| Formula | Case | Theory | Remark | Gain in integrated IR intensity per cell, taken as that of one line of matching height [km/mol] |
|---|---|---|---|---|
| (2×1)-reconstructed Si(100) surface with each dimer atom capped by a single H | gain peak (mostly the N-C stretch of CH2 bonded to C and N) in the infrared difference spectrum (after less before, reacting groups only, field normal to the surface, 20 cm-1 line width) of the step Si-H* + Hf(NEtMe)4 → Si-NEtMe* + HfH(NEtMe)3, 1.2 nm² surface cell | r2SCAN+rVV10 | not checked against measurements; the product may have lower forms | 2.0 |